When the conversion of adsorbed CH₂CHCH(CH₂)O and adsorbed oxygen into adsorbed CH₂CH(O)CHCH and adsorbed OH on Mo(110) is calculated with rev-vdW-DF2 (remark: this method missed its lab check), the activation barrier with respect to the separately adsorbed reactants is 1.23 eV.

We ran rev-vdW-DF2 on the conversion of adsorbed CCH₂CH₂CH(O)CHC and adsorbed oxygen into adsorbed CCH₂CHCH(O)CHC and adsorbed OH on Ru(0001) (remark: this method missed its lab check) and found that its activation barrier with respect to the separately adsorbed reactants is 2.23 eV.